Computed values

Crystal, Space group, Case, Theory, Remark, Integrated spin density summed over all As sites [electrons], Integrated spin density summed over all C sites [electrons], Integrated spin density summed over all Ga sites [electrons]
zinc-blende GaAs, F-43m, "Ga–C defect pair (Ga_As–C_As), q = 0, S = 1/2, approximate Cs symmetry", HSE06, probably depends on the cell's size, 0.40, 0.00, 0.60